Simulation summary

Al7YN8 in Cm, no. 8 by r2SCAN meta-GGA => theoretical energy band gap 3.8 eV
V2Ta6LaSr7O24 in R3, no. 146 by r2SCAN meta-GGA => largest atomic magnetic moment 1.94 μ_B, magnetization 0.07 T, abs(P(EF)) 49 %